Simulation summary

clean GaN(10-10), O atom (bonded to O, and to Ga of the surface) of intact adsorbed O2, coverage 1.01 per nm² by PBEsol ΔSCF on r2SCAN+rVV10 geometries (remark: not checked against measurements; less sure, as electrons probably drifted into a level that the hole pulls down) => O 1s XPS peak shift in binding energy, referenced to O with 2 bonded H neighbours in H2O vapour -3.84 eV
alpha-Al2O3 (space group R-3c), Ca on Al's site next to Cl on O's site, in its lowest form at each charge by DFT (r2SCAN) (remark: not checked against measurements) => relaxation volume (charge state +2, electron reservoir at the VBM) 24.3 Å3, trace of the relaxation volume tensor for q = +2, E_F at the CBM 40.2 Å3
N diffusion along the Σ9 (114)[1-10] symmetric tilt grain boundary in bcc Mo by DFT (r2SCAN) (remark: this method missed its lab check) => E_seg relative to the most stable bulk Mo site (negative = bound) -2.25 eV
α-cristobalite SiO2(101) with 4.9 single silanols per nm², reaction O-H* + SiH3(NsBu2) → O-SiH2(NsBu2)* + H2 (first ligand exchange; NsBu2 = di-sec-butylamido), 1.63 nm² cell by transition-state theory on rev-vdW-DF2//r2SCAN+rVV10 (remark: r2SCAN+rVV10 missed its lab check on barriers) => log10 of the rate constant (s⁻¹) for reaction from the adsorbed state at 100 °C -6.0, log10 of the rate constant (s⁻¹) for reaction from the adsorbed state at 200 °C -2.2, log10 of the rate constant (s⁻¹) for reaction from the adsorbed state at 300 °C 0.3, log10 of the rate constant (s⁻¹) for reaction from the adsorbed state at 400 °C 2.0
amorphous indium-zinc oxide (2:1 In:Zn), O atom (neighbours In at 2.21 Å (which has 5 O), In at 2.29 Å (5 O), In at 2.31 Å (5 O), In at 2.39 Å (5 O); 1.84 Å from the defect) at an O vacancy (charge +2; the missing O was bonded to 4 In and 1 Zn; nearest metals In at 2.3 Å, In at 2.3 Å, Zn at 2.4 Å, In at 2.4 Å and In at 2.5 Å), 1 eV broadening, energy scale calibrated to ZnO's measured peak by r2SCAN with a full core hole (remark: not checked against measurements; a learned potential made the glass) => O K-edge absorption intensity at the top of peak 1 of 3 (as a cross section) 1.11 Mb, X-ray absorption cross-section σ at the 2nd of 3 O K-edge peaks 0.78 Mb, O K-edge absorption cross section at the 3rd of 3 peaks 0.36 Mb
tetragonal O3SrTi (space group I4/mcm, no. 140), Pd_Ti, net spin 0 μB at charge 0 and 1 μB at charge -1 by HISS (remark: depends on the cell's size; may include a distortion of the host itself; such values missed their lab check) => photoluminescence linewidth at 0 K for recombination of a valence-band hole with the defect in charge state -1 0.55 eV
amorphous In-Ga-Zn-O (In:Ga:Zn = 4:2:3), O atom (neighbours Ga at 1.87 Å (which has 4 O), In at 2.13 Å (6 O), In at 2.16 Å (5 O)), defect-free, quenched sample 6, 1 eV broadening, energy scale calibrated to ZnO's measured peak by LAK with a full core hole on r2SCAN geometries (remark: not checked against measurements; a learned potential made the glass) => O K-edge absorption intensity at the top of peak 1 of 5 (as a cross section) 0.93 Mb, X-ray absorption cross-section σ at the 2nd of 5 O K-edge peaks 0.69 Mb, O K-edge absorption cross section at the 3rd of 5 peaks 0.67 Mb, O K-edge absorption cross section at the 4th of 5 peaks 0.41 Mb, O K-edge absorption cross section at the 5th of 5 peaks 0.47 Mb
β-Si3N4(0001) with 6.0 NH2 and 6.0 NH per nm², those unreacted N-H bonds that were held in place (22 per cell) around the step N-H* + SiMe2(NMe2)2 → N-SiMe2(NMe2)* + HNMe2, 1.5 nm² cell by finite-field PBEsol (remark: not checked against measurements; each bond is taken as a local mode) => summed IR stretch intensity (before the step, E ⊥ surface) 222 km/mol
HfO2 in the tetragonal P42/nmc structure with Nd replacing 6.25% of the cations, charge-balanced by vacancies on 1.56% of the O sites, clamped to the polar phase's (001) plane at 0% biaxial strain, in its own lowest orientation, one quasi-random Hf30Nd2O63 cell by r2SCAN+rVV10 (remark: the tetragonal cell is distorted, and is tetragonal only on average) => effective coordination number of Nd 7.7, mean interatomic distance from Nd to its bonded neighbors 2.411 Å, effective coordination number of Hf 6.6, mean interatomic distance from Hf to its bonded neighbors 2.135 Å, effective coordination number of O 3.4, mean interatomic distance from O to its bonded neighbors 2.146 Å
substitutional F on the O site in amorphous Ga-Zn-O (Ga:Zn = 5:1), at an O site originally bonded to Ga at 1.81 Å, Ga at 1.87 Å, Ga at 1.96 Å by hybrid DFT (HSE06) (remark: a learned potential made the glass; not checked against measurements; one site in one model; one of its charges may have a lower form; includes a lasting rearrangement of the glass) => charge-state transition level (+1/-1) under the CBM -0.11 eV
Si(100)-(2×1):H with one H per dimer atom, etch step (*Si)2(*SiH)SnH + H2O2(g) → (*Si)(*SiH)SnH(OH) + *Si(OH) (H2O2 breaking the Sn-Si back bond; Sn in place of the reacting Si atom), 1.18 nm² cell by rev-vdW-DF2//r2SCAN+rVV10 (remark: not checked against measurements) => reactant adsorption energy (negative if bound) -0.29 eV, reaction energy ΔE_r (product relative to isolated reactants) -3.71 eV
clean Si(001) 2×1, reaction SiH3Cl(g) → SiH2Cl* + H* (dissociative adsorption) at neighbouring atoms of two dimers in one row (bare Ge and bare Ge), 2.36 nm² cell by transition-state theory on rev-vdW-DF2//r2SCAN+rVV10 (remark: r2SCAN+rVV10 missed its lab check on barriers; a state with two lone dangling bonds may have a lower, spin-polarized form) => log10 of the rate constant in s⁻¹ from the adsorbed state at 800 °C 8.7, log10 of the rate constant in s⁻¹ from the adsorbed state at 1000 °C 9.1
hydroxylated monoclinic ZrO2 (-111) with a bridging OH density of 4.5 nm⁻², reaction O-H* + Ta(NMe2)5 → O-Ta(NMe2)4* + HNMe2 (first ligand exchange), 1.33 nm² cell by transition-state theory on HSE06-D3(BJ)//r2SCAN+rVV10 (remark: r2SCAN+rVV10 missed its lab check on barriers) => log10 of the rate constant (s⁻¹) for reaction from the adsorbed state at 100 °C 10.0, log10 of the rate constant (s⁻¹) for reaction from the adsorbed state at 200 °C 10.5, log10 of the rate constant (s⁻¹) for reaction from the adsorbed state at 300 °C 10.9, log10 of the rate constant (s⁻¹) for reaction from the adsorbed state at 400 °C 11.1
baddeleyite-type (P21/c) ZrO2 with Sr substituting 3.12% of the cations, dopant-compensating vacancies on 1.56% of the O sites and additional uncompensated vacancies on 1.56% of the O sites, stress-free, one quasi-random Zr31SrO62 cell by r2SCAN+rVV10 => mean Bader net atomic charge on strontium 1.53 e, mean Bader net atomic charge on zirconium 2.64 e, mean Bader net atomic charge on oxygen -1.34 e
amorphous indium-gallium oxide (1:5 In:Ga), O atom (bonded to 4 Ga; to 3 Ga without the defect; 2.81 Å from the defect) at an O vacancy holding one H (charge +1; as H on metal; the missing O was bonded to 1 In and 2 Ga; nearest metals Ga at 1.7 Å, Ga at 1.8 Å, In at 2.6 Å, Ga at 3.3 Å and In at 3.7 Å) by HSE06 on r2SCAN geometries (remark: such values missed their lab check; a learned potential made the glass) => ¹⁷O quadrupole coupling C_Q (eQV_zz/h) -2.02 MHz
trivalent Si center back-bonded to two Si atoms and one O atom near the Si(001)/HfSiO4 interface, 0.6 Å into the Si from interface 2, the lower (001) face of Si against HfSiO4, total charge 0, reaction: Si-H + HF → Si-F + H2 by DFT (r2SCAN) (remark: one path at one site in one model; an end point may not be fully relaxed; not checked against measurements) => energy of reaction (final minus initial state) -0.79 eV
hexafluorobutadiene adsorbed on hydroxylated wurtzite ZnO(0001), with 5.6 bridging OH per nm², coverage 0.92 per nm², intact by r2SCAN+rVV10 (remark: not checked against measurements; the slab has an unscreened polarization field; a bond of the surface opens) => E_ad (negative values indicate attraction to the surface) -2.60 eV
reaction N2H4* → NH2NH* + H* on Ru(0001) precovered with 1.3 DMPD per nm², 1.59 nm² cell, dmpd: 2,4-dimethylpentadienyl by r2SCAN+rVV10//rev-vdW-DF2 (remark: the same calculation in rev-vdW-DF2 missed its lab check on clean surfaces' barriers; any barrier to entering the layer is left out) => TS energy vs. gas-phase reactant -0.71 eV
bare Al(111), band of the bend of CH bonded to Al and two C (mixed with the bend of CH bonded to two C; one mode per cell) at the reacting site after the step RuCp2 → Ru(C5H5)* + C5H5*, 1.1 nm² cell by r2SCAN+rVV10 (remark: the product may have lower forms) => band composition (share of the assigned motion) 56 %
decomposition of HCOOH* to COOH* + H* over Rh(111) in the presence of coadsorbed cyclopentadienyl (Cp) at 1.3 nm⁻², 1.57 nm² cell by optB88-vdW//rev-vdW-DF2 (remark: the same calculation in rev-vdW-DF2 missed its lab check on clean surfaces' barriers; any barrier to entering the layer is left out) => TS energy vs. gas-phase reactant -0.37 eV
LaAlO3 in non-crystalline form, reaction Al-O + H2O → Al-OH + H-O of one molecule with one Al-O bond, at one 1.73 Å bond picked as typical, with the attacked Al bonded to 4 O, and the leaving O to 2 Al and 2 La at angles of 84°, 118° and 131° to the bond by transition-state theory on r2SCAN+rVV10 (remark: not checked against measurements; a learned potential made the glass; other bonds change too; may be several orders of magnitude too high; the search is unsure in glasses with a metal; the attacked bond doesn't fully break; no tunnelling or back reaction) => log10 of the reaction rate per bond in s⁻¹ at 25 °C, in equilibrium with the gas at 1 bar -13.6
supported Cu_3 cluster on bare IrO2(110), lowest flat-lying form by r2SCAN+rVV10 (remark: the thin slab distorts) => smallest Cu-Cu separation within the cluster 2.44 Å, nearest-neighbor distance to a surface O atom 1.90 Å, cluster charge by Bader (QTAIM) partitioning 1.33 e, m_s of the cluster (Hirshfeld, net) 0.0 Bohr magnetons, binding energy of the cluster to the surface, relative to the free cluster in the same frozen geometry (positive if bound) 7.77 eV
O-covered Ir(111) (0.25 ML, fcc sites, 2×2), surface Ir atom (bonded to O and 9 Ir, and to C of the adsorbate; 1.0 Å below the adsorbate-free surface's top heavy atom) beside intact adsorbed CoCp(CO)2, coverage 0.98 per nm² by r2SCAN+rVV10 (remark: at best metastable, as a reacted form is lower; a bond of the surface opens) => bond distance R(Ir–O) 2.06 Å, minimum Ir–Ir bond length 2.66 Å, longest Ir–Ir bond length 2.97 Å, length of the Ir-C bond to the adsorbed species 2.01 Å
the reaction CH3NCH2* → CH2NCH2* + H* on Pt(111) by r2SCAN+rVV10//rev-vdW-DF2 (remark: the same calculation in rev-vdW-DF2 missed its lab check) => E_TS − E_IS, with the adsorbed reactant as initial state 0.77 eV, TS energy vs. gas-phase reactant -1.22 eV
the aqueous cleavage of the Ge-Si bond of Ge(OH)F2-SiH3 (a cluster model of SiGe) by HF, 3 further explicit waters, etchant at 1 mol/L, an alternative to the lowest path found, associative path by r2SCAN-D4/SMD//B3LYP-D4 (remark: this method missed its lab check; ωB97M-V's barriers for Ge and SiGe are far above those from measured etch rates) => ΔG‡(25 °C, largest rise from reactants or any earlier minimum) 168.7 kJ mol⁻¹
amorphous InGaZnO4 with 6.9 OH groups/nm², surface O atom (bonded to 2 Zn, and to Zr of the adsorbate; accepting an H bond from O; 1.7 Å below the adsorbate-free surface's top heavy atom) beside the adsorbed product of the step O-H* + O-Zr(NMe2)3* → (O)2Zr(NMe2)2* + HNMe2 (earlier: Zr(NMe2)4 binds at O-H and loses NMe2 as HNMe2), coverage 0.86 per nm² by r2SCAN ΔSCF on r2SCAN+rVV10 geometries (remark: its lab check passed, but had no case like this; one small patch, and a learned potential made the glass; the surface is metastable, as it has a lower form; the product may have lower forms) => O 1s core ionization energy (relative to the vacuum level of the surface with no adsorbate, calibrated using one experimental peak) 534.28 eV, XPS chemical shift of O 1s from the substrate component -0.26 eV, initial-state component of the O 1s binding energy shift with respect to the substrate line -0.32 eV, final-state contribution to the O 1s core-level shift relative to the substrate peak 0.06 eV
MgO (magnesium oxide) (space group Fm-3m, no. 225), lattice O atom given an initial recoil energy, bonded to 6 Mg, 184-atom cell at 0 K, kicked along [0.63 1 -0.58], 40° from pointing at a bonded neighbour, on a line that passes 0.9 Å from the Mg atom 3.5 Å ahead, one trajectory after a recoil of 81 eV by HSE06 on r2SCAN geometries (remark: not checked against measurements) => total formation energy of the relaxed residual defects 9.72 eV
added F atom at a regular Si-Si bond near the Si4O5N2/Si(001) interface, 0.1 Å into the amorphous Si4O5N2 from interface 2 by TASK (remark: one site in one model; the defect moves or rebonds away from this site; includes a wider rearrangement of the stack; its depth differs with its charge; the same calculation in HSE06 missed its lab check) => defect level (0/-1) above E_V of silicon 0.45 eV
rhombohedral MoS2, Rh_Mo by r2SCAN+rVV10 => net atomic charge of Rh from Bader analysis, defect charge state -2 0.37 e
rutile O2Sn, Au_Sn, net spin 1 μB at charge 0 and 2 μB at charge -1 by DFT (r2SCAN) (remark: the spin is unsure; one charge would lose its carrier to a band; this method missed its lab check) => acceptor ionization energy (0/-1) 1.83 eV, charge-state transition level (0/-1) under the CBM -0.05 eV
anatase TiO2(001) ALD starting surface with 4.7 terminal hydroxyls (OH) per nm², reaction O-H* + TiCl4 → O-TiCl3* + HCl (first ligand exchange), 1.28 nm² cell by RPBE//r2SCAN+rVV10 (remark: not checked against measurements) => E(separated products, best site found) − E(separated reactants) 0.65 eV
hydrogen interstitial (H_i) in amorphous In2O3, 180-atom sample no. 7, Fermi level at the conduction band minimum, against ½H2 by DD-PBE0 (remark: a learned potential made the glass; the activation energy is too high, to judge by measurements) => formation energy of the most stable site plus percolation barrier for migration, charge +1 -0.02 eV